DFT (LDA) predicts that IrRu3(100) [Imm2] (film thickness 4.1 Å) has a computed band gap E_g of 0.00 eV.
DFT-HSE06 predicts that GaRh4Ir2Mo [P4/mmm] has a computed band gap E_g of 0.00 eV.
DFT-PBEsol gives In6Ni3Pd(11-20) [P3m1] (film thickness 4.4 Å) a computed band gap E_g of 0.00 eV.
DFT-HSE06 gives Ti6CN2O3(100) [C2/m] (film thickness 12.8 Å) a computed band gap E_g of 0.00 eV.
DFT-HSE06 predicts that Pb3MgS3Se(010) [Cm] (film thickness 10.2 Å) has a computed band gap E_g of 1.32 eV.
DFT-HSE06 gives the (11-20) facet of ZnSiO3 (zinc metasilicate) [R3m] (film thickness 11.0 Å) a computed band gap E_g of 4.55 eV.
DFT-PBEsol predicts that the (100) surface of CdHg2STe2 [Imm2] (6.7 Å film) has a computed band gap E_g of 0.58 eV.
rev-vdW-DF2 gives ScGeSe [P4/nmm] a computed band gap E_g of 0.00 eV.
r²SCAN+D3(BJ) predicts that Cu2Mg2Ca(010) [C2/m] (film thickness 8.1 Å) has a computed band gap E_g of 0.00 eV.
DFT-HSE06 predicts that RhIr2Sc4(0001) [R-3m] (film thickness 7.3 Å) has a computed band gap E_g of 0.00 eV.
MS2 gives the (11-20) surface of Rb2NaRhCl6 [P-3m1] (10.4 Å film) a computed band gap E_g of 2.19 eV.
DFT-HSE06 gives Zn2Hg2STe3(010) [Cm] (film thickness 4.3 Å) a computed band gap E_g of 2.86 eV.
HSE06+D3(BJ) gives W4S4Te3Se [Cm] a computed band gap E_g of 0.46 eV.
DFT-HSE06 predicts that La2AuCu [Pmn21] has a computed band gap E_g of 0.00 eV.
DFT-HSE06 gives Al5Cu(101) [P4/mmm] (film thickness 5.4 Å) a computed band gap E_g of 0.00 eV.
GW (G₀W₀@HSE06) predicts that Sn2Li6SiF18 [P3] has a computed band gap E_g of 11.27 eV.
HISS gives In3Ti3Sc(0001) [P63/m] (film thickness 9.4 Å) a computed band gap E_g of 0.00 eV.
HSEsol+SOC predicts that Sc4Ni3In [C2/m] has a computed band gap E_g of 0.00 eV.
HISS gives SnPbMgSe3(11-20) [P3m1] (film thickness 8.3 Å) a computed band gap E_g of 2.09 eV.
DFT-PBEsol gives a film, in (10-10) orientation, of CdSe (cadmium(II) selenide) (approximately 11 Å thick) a computed band gap E_g of 1.14 eV.
DFT-PBEsol predicts that Al2CoPd6 [Fmmm] has a computed band gap E_g of 0.00 eV.
r²SCAN-L gives Al4Cu4Te3SeS4 [P1] a computed band gap E_g of 1.42 eV.
DFT-PBEsol gives Al3In2P3As2 [Imm2] a computed band gap E_g of 1.19 eV.
DFT-HSE06 gives ZnY5Mg4 [P4/mmm] a computed band gap E_g of 0.00 eV.
DFT-PBEsol gives Ag2SbS3 [Imm2] (remark: doubtful: the cell's symmetry or starting geometry may have kept it from a lower structure) a computed band gap E_g of 0.00 eV.
PBEsol+DMFT gives SrCo2Sb2 [I4/mmm] a computed band gap E_g of 0.00 eV.
r²SCANh gives ZrHf3O8 [Pm] a computed band gap E_g of 4.62 eV.
PBEsol+DMFT gives Ni5Pt4Fe4 [I4/m] a computed band gap E_g of 0.00 eV.
DFT-PBEsol predicts that Sn4Pt3(001) [C2/m] (film thickness 16.2 Å) has a computed band gap E_g of 0.00 eV.
mBEEF predicts that YAl2 (yttrium dialuminide) [I41/amd] has a computed band gap E_g of 0.00 eV. Measurements on YAl2 (Fd-3m) find a band gap of 0 eV (a metal, no gap).
DFT-HSE06 gives Al3PtSr [Fmm2] a computed band gap E_g of 0.00 eV.
M06-2X gives MgZn3STe3 [Amm2] a computed band gap E_g of 3.93 eV.